DFT results

r2SCAN-D4//ωB97X-D3(BJ) (ωB97X-V for some structures) gives the product complex of the vapor-phase ligand redistribution WO(CH3)F3 + Al(CH3)3 → WO(CH3)2F2 + Al(CH3)2F (spin-zero state) (remark: not checked against measurements) an enthalpy at 298 K with respect to the infinitely separated reactants of -162.8 kJ mol⁻¹.
PW6B95-D3(BJ)//ωB97X-D3(BJ) gives the reactant complex of the gas-phase ligand exchange WOF4 + Al(C2H5)3 → WO(C2H5)F3 + Al(C2H5)2F (singlet) (remark: not checked against measurements) an enthalpy at 298 K with respect to the infinitely separated reactants of -43.3 kJ mol⁻¹.
ωB97M-V//ωB97X-D3(BJ) gives the reactant complex of the gas-phase reaction Hf(CH3O)(MeCp)2(CH3) + HOSiH2OSiH2OH → Hf(OSiH2OSiH2OH)(CH3O)(MeCp)(CH3) + MeCpH (singlet; path: direct proton transfer from the second OH; second reactant: a molecular model of a pair of neighbouring silanols; surface modeled: silica; MeCpH: 1-methylcyclopentadiene) (remark: not checked against measurements) an enthalpy at 298 K with respect to the infinitely separated reactants of -58.6 kJ mol⁻¹.
r2SCAN-D4//ωB97X-D3(BJ) gives an intermediate of the gas-phase reaction CoCp(CO)2 + Si(OCH3)(OSiH3)3 → Co(CH3O)(CO)2 + Si(OSiH3)3(cyclo[CHCHCHCHCH]) (singlet, with both the old and the new bonds; second reactant: a molecular model of a methoxy group; surface modeled: silica) (remark: not checked against measurements) an enthalpy at 298 K with respect to the infinitely separated reactants of 175.0 kJ mol⁻¹.
ωB97M-V//ωB97X-D3(BJ) predicts that the reactant complex of the gas-phase abstraction Cu(hfac)(vtms) + OH → Cu(Si(CH2)(CH3)2(CHCH2))(hfac) + H2O (doublet; hfac: hexafluoroacetylacetonate, vtms: vinyltrimethylsilane, SiC5H12) (remark: not checked against measurements) has an enthalpy at 298 K with respect to the infinitely separated reactants of -141.2 kJ mol⁻¹.
r2SCAN-D4//ωB97X-D3(BJ) predicts that an intermediate in the gas-phase ligand-exchange reaction Zr(C2H5)Cl3 + Zn(C2H5)2 → Zr(C2H5)2Cl2 + Zn(C2H5)Cl (singlet spin state, has both the bonds the reaction breaks and those it forms, lies off the path) (remark: not checked against measurements) has an enthalpy at 298 K with respect to the infinitely separated reactants of -42.2 kJ mol⁻¹.
PBE0-D3(BJ)//ωB97X-D3(BJ) predicts that the product complex of the vapor-phase ligand redistribution SiCl3CH3 + Al(CH3)3 → SiCl2(CH3)2 + Al(CH3)2Cl (spin-zero state) (remark: not checked against measurements) has an enthalpy at 298 K with respect to the infinitely separated reactants of -132.6 kJ mol⁻¹.
ωB97M-V//ωB97X-D3(BJ) gives the reactant complex of the gas-phase ligand exchange Al(C2H5)2(CH3) + Al(CH3)3 → Al(C2H5)(CH3)2 + Al(C2H5)(CH3)2 (singlet) (remark: not checked against measurements) an enthalpy at 298 K with respect to the infinitely separated reactants of -89.6 kJ mol⁻¹.
ωB97M-V//ωB97X-D3(BJ) gives the product complex of the gas-phase protolysis TaH2(CH3O)Cp2 + CH3OH → TaH(CH3O)2Cp2 + H2 (spin-zero state) (remark: not checked against measurements) an enthalpy at 298 K with respect to the infinitely separated reactants of -50.7 kJ mol⁻¹.
r2SCAN-D4//ωB97X-D3(BJ) predicts that the reactant complex of the gas-phase abstraction Al(CH3CH(CH3)O)(CH3)2 + CF3 → Al(CH3CH(CH2)O)(CH3)2 + CHF3 (spin doublet) (remark: not checked against measurements) has an enthalpy at 298 K with respect to the infinitely separated reactants of -19.5 kJ mol⁻¹.
PW6B95-D3(BJ)//ωB97X-D3(BJ) predicts that an intermediate in the gas-phase ligand-exchange reaction Rh(CH2CHCH2)3 + TiCl4 → Rh(CH2CHCH2)2Cl + Ti(CH2CHCH2)Cl3 (singlet spin state, old bonds retained alongside the new) (remark: not checked against measurements) has an enthalpy at 298 K with respect to the infinitely separated reactants of -7.3 kJ mol⁻¹.
PW6B95-D3(BJ)//ωB97X-D3(BJ) predicts that the reactant complex (RC) for the ligand-exchange reaction RuO(CH3)2F2 + Al(CH3)3 → RuO(CH3)3F + Al(CH3)2F in the gas phase (spin-zero state) (remark: not checked against measurements) has an enthalpy at 298 K with respect to the infinitely separated reactants of -56.6 kJ mol⁻¹.
r2SCAN-D4//ωB97X-D3(BJ) gives the encounter complex in the gas-phase protolytic reaction of W(NH2)2Br3 with NH3 yielding W(NH2)3Br2 and HBr (spin doublet) (remark: not checked against measurements; strong spin-orbit coupling is left out) an enthalpy at 298 K with respect to the infinitely separated reactants of -93.1 kJ mol⁻¹.
ωB97M-V//ωB97X-D3(BJ) predicts that the reactant complex (RC) for the ligand-exchange reaction HfH3Cl + AlH3 → HfH4 + AlH2Cl in the gas phase (spin-zero state) (remark: not checked against measurements) has an enthalpy at 298 K with respect to the infinitely separated reactants of -173.0 kJ mol⁻¹.
ωB97M-V//ωB97X-D3(BJ) gives the product complex of the gas-phase ligand exchange W((CH3)3CN)2(N(CH3)2)2 + Si2H6 → WH((CH3)3CN)2(N(CH3)2) + CH3N(CH3)SiH2SiH3 (spin-zero state) (remark: not checked against measurements) an enthalpy at 298 K with respect to the infinitely separated reactants of -9.2 kJ mol⁻¹.
r2SCAN-D4//ωB97X-D3(BJ) gives the reactant complex (RC) for the ligand-exchange reaction Mo(CH3)Cl4 + Al(CH3)3 → Mo(CH3)2Cl3 + Al(CH3)2Cl in the gas phase (spin doublet) (remark: not checked against measurements) an enthalpy at 298 K with respect to the infinitely separated reactants of -37.7 kJ mol⁻¹.
ωB97M-V//ωB97X-D3(BJ) (ωB97X-V for some structures) gives the product complex of the vapor-phase ligand redistribution WH2Cl3 + AlH3 → WH3Cl2 + AlH2Cl (spin doublet) (remark: not checked against measurements; a structure keeps a stray imaginary mode; strong spin-orbit coupling is left out) an enthalpy at 298 K with respect to the infinitely separated reactants of -194.9 kJ mol⁻¹.
r2SCAN-D4//ωB97X-D3(BJ) predicts that the reactant complex of the gas-phase ligand exchange MoCl5 + Al(C2H5)3 → Mo(C2H5)Cl4 + Al(C2H5)2Cl (doublet) (remark: not checked against measurements) has an enthalpy at 298 K with respect to the infinitely separated reactants of -52.3 kJ mol⁻¹.
PBE0-D3(BJ)//ωB97X-D3(BJ) predicts that the reactant complex of the gas-phase abstraction Mo(N(CH3)2)4 + CH3 → Mo(CH3NCH2)(N(CH3)2)3 + CH4 (doublet) (remark: not checked against measurements) has an enthalpy at 298 K with respect to the infinitely separated reactants of -106.7 kJ mol⁻¹.
ωB97M-V//ωB97X-D3(BJ) gives the product complex of the vapor-phase ligand redistribution SnCl2 + GeH4 → SnHCl + GeH3Cl (spin-zero state) (remark: not checked against measurements) an enthalpy at 298 K with respect to the infinitely separated reactants of 40.0 kJ mol⁻¹.
r2SCAN-D4//ωB97X-D3(BJ) predicts that an intermediate of the gas-phase ligand exchange InF3 + SnCl4 → InClF2 + SnCl3F (singlet, with both the old and the new bonds) (remark: not checked against measurements) has an enthalpy at 298 K with respect to the infinitely separated reactants of -97.2 kJ mol⁻¹.
PW6B95-D3(BJ)//ωB97X-D3(BJ) predicts that the product complex of the vapor-phase ligand redistribution TiF4 + SiCl(CH3)3 → TiClF3 + SiF(CH3)3 (spin-zero state) (remark: not checked against measurements) has an enthalpy at 298 K with respect to the infinitely separated reactants of -47.7 kJ mol⁻¹.
r2SCAN-D4//ωB97X-D3(BJ) gives the product complex of the vapor-phase ligand redistribution HfI4 + Ga(CH3)3 → Hf(CH3)I3 + Ga(CH3)2I (spin-zero state) (remark: not checked against measurements) an enthalpy at 298 K with respect to the infinitely separated reactants of -41.7 kJ mol⁻¹.
PW6B95-D3(BJ)//ωB97X-D3(BJ) gives the reactant complex (RC) for ZrCl4 + CH3C(O)OH → Zr(CH3C(O)O)Cl3 + HCl (protolysis, gas phase) (spin-zero state) (remark: not checked against measurements) an enthalpy at 298 K with respect to the infinitely separated reactants of -80.1 kJ mol⁻¹.
PW6B95-D3(BJ)//ωB97X-D3(BJ) predicts that the product complex of the vapor-phase ligand redistribution Ta(CH3O)5 + Zn(C2H5)2 → Ta(C2H5)(CH3O)4 + Zn(C2H5)(CH3O) (spin-zero state) (remark: not checked against measurements) has an enthalpy at 298 K with respect to the infinitely separated reactants of -73.0 kJ mol⁻¹.
ωB97M-V//ωB97X-D3(BJ) gives the post-reactive complex in the gas-phase reaction of InHCl2 with H2 to give InH2Cl and HCl (spin-zero state) (remark: not checked against measurements) an enthalpy at 298 K with respect to the infinitely separated reactants of 64.9 kJ mol⁻¹.
PW6B95-D3(BJ)//ωB97X-D3(BJ) gives the product complex of the gas-phase ligand exchange Hf(N(CH3)2)4 + AlH(CH3)2 → HfH(N(CH3)2)3 + Al(N(CH3)2)(CH3)2 (spin-zero state) (remark: not checked against measurements) an enthalpy at 298 K with respect to the infinitely separated reactants of -163.0 kJ mol⁻¹.
ωB97M-V//ωB97X-D3(BJ) predicts that the product complex of the gas-phase ligand exchange Ga(CH3)3 + BBr3 → Ga(CH3)2Br + BBr2CH3 (singlet) (remark: not checked against measurements) has an enthalpy at 298 K with respect to the infinitely separated reactants of -149.7 kJ mol⁻¹.
PBE0-D3(BJ)//ωB97X-D3(BJ) predicts that the reactant complex (RC) for Ti(CH3)Cl3 + CH3CH(CH3)OH → Ti(CH3CH(CH3)O)(CH3)Cl2 + HCl (protolysis, gas phase) (spin-zero state) (remark: not checked against measurements) has an enthalpy at 298 K with respect to the infinitely separated reactants of -48.7 kJ mol⁻¹.
ωB97M-V//ωB97X-D3(BJ) predicts that the reactant complex of the gas-phase ligand exchange TaCp(CO)4 + AlH3 → TaH(CO)4 + AlH2Cp (spin-zero state) (remark: not checked against measurements) has an enthalpy at 298 K with respect to the infinitely separated reactants of -40.7 kJ mol⁻¹.
r2SCAN-D4//ωB97X-D3(BJ) predicts that the reactant complex of the gas-phase ligand exchange PtH2(CH3)Cp + BH3 → PtH3Cp + BH2CH3 (spin-zero state) (remark: not checked against measurements) has an enthalpy at 298 K with respect to the infinitely separated reactants of -51.4 kJ mol⁻¹.
PBE0-D3(BJ)//ωB97X-D3(BJ) predicts that the encounter complex in the gas-phase protolytic reaction of PtF6 with CH3SH yielding Pt(CH3S)F5 and HF (spin multiplicity 3) (remark: not checked against measurements; strong spin-orbit coupling is left out) has an enthalpy at 298 K with respect to the infinitely separated reactants of -191.4 kJ mol⁻¹.